First-principles data

1. the reaction Si3H8* → SiH3SiH2SiH2* + H* on Co/Si-terminated CoSi(100) precovered with 3.2 Me-amd per nm², 1.56 nm² cell, Me-amd: N,N'-dimethylacetamidinate: r2SCAN+rVV10//rev-vdW-DF2 (remark: the same calculation in rev-vdW-DF2 missed its lab check on clean surfaces' barriers; the layer has a lower arrangement that the search missed; the slab's lower magnetic state isn't used; the clean surface's cell may differ in width; the clean surface's value is doubtful) transition-state destabilisation relative to the clean surface, both energies referenced to the gas (positive = less stable) 3.12 eV